Computed values

r²SCAN gives CaEuFe4Si4 (Cmmm) (remark: doubtful: it relaxed to a cell whose proportions differ from the given one's by over 8%) a density of states within about 0.2 eV of the Fermi level of 0.657 states/eV per atom, a spin polarisation near the Fermi level of 51.06 % and a largest spin moment on one atom of 6.653 μB.

r2SCAN+rVV10 gives WMo2Te6 (C2/m) (+1.2% biaxial strain in the (001) plane) (remark: doubtful: the average over energy may be far from the value at the Fermi level itself, and can even change the other way) a density of states within about 0.2 eV of the Fermi level of 0.572 states/eV per atom.

OFR2 predicts that AsTe (Fm3̄m) ([001] axis strained uniaxially by +1%) has a density of states within about 0.2 eV of the Fermi level of 0.504 states/eV per atom, a mean Fermi velocity of 15.13 10⁵ m/s, an energy relative to the unstrained cell of 0.962 meV/atom and a uniaxial stress, positive in tension of 1.374 GPa.

vdW-DF2 predicts that YPd₂Al (P6₃/mmc) ((0001) in-plane biaxial strain of +2%) has a density of states within about 0.2 eV of the Fermi level of 0.537 states/eV per atom.

LDA predicts that MnFeGe (P63/mmc) (at 9 GPa) has a density of states within about 0.2 eV of the Fermi level of 0.756 states/eV per atom, a spin polarisation near the Fermi level of 1.51 % and a largest spin moment on one atom of 2.037 μB.

PBEsol predicts that Rh₂NiAgAl₄ (Amm2) (at a pressure of 10 GPa) has a density of states within about 0.2 eV of the Fermi level of 0.395 states/eV per atom.

WC predicts that AuPb (P63/mmc) has a density of states within about 0.2 eV of the Fermi level of 0.329 states/eV per atom and a mean Fermi velocity of 11.92 10⁵ m/s.

r²SCAN predicts that Sc2IrCu (Fm-3m) has a density of states within about 0.2 eV of the Fermi level of 0.548 states/eV per atom, a mean Fermi velocity of 5.201 10⁵ m/s, a shear modulus (Hill average) of 49.11 GPa, a Young's modulus (Hill average) of 131.4 GPa, an elastic constant C11 of 181.0 GPa and an elastic constant C12 of 112.5 GPa.

HISS predicts that Zr₂CoPtCu₂In₂ (P4̄m2) (using the Zr₂CoPtCu₂Al₂ cell parameters) has a density of states within about 0.2 eV of the Fermi level of 0.353 states/eV per atom.

r2SCAN+D3(BJ)-ATM predicts that Ti₅W₄Al (P4/mmm) has a density of states within about 0.2 eV of the Fermi level of 1.165 states/eV per atom.

HSE06 gives LiNiI₄ (P2/m) a density of states within about 0.2 eV of the Fermi level of 0.385 states/eV per atom, a spin polarisation near the Fermi level of 63.40 % and a largest spin moment on one atom of 1.391 μB.

r²SCAN predicts that TaTi₂S₂Se₄ (P3m1) has a density of states within about 0.2 eV of the Fermi level of 0.329 states/eV per atom.

HSEsol predicts that NbMoCr₃C₂ (Cm) (ε = +2% along [001], all other strain components zero) (remark: doubtful: the average over energy may be far from the value at the Fermi level itself, and can even change the other way) has a density of states within about 0.2 eV of the Fermi level of 0.435 states/eV per atom.

MS-B86bl predicts that GeC (P4̄m2) (using the SiC cell parameters) has a density of states within about 0.2 eV of the Fermi level of 0.280 states/eV per atom.

r2SCAN+rVV10 predicts that NiGeS₃ (P3̄1m) (using the SnGeS₃ cell parameters) (remark: doubtful) has a density of states within about 0.2 eV of the Fermi level of 0.798 states/eV per atom.

LDA gives In₃Te₂ (R3̄m) (at a pressure of 1 GPa) a density of states within about 0.2 eV of the Fermi level of 0.344 states/eV per atom.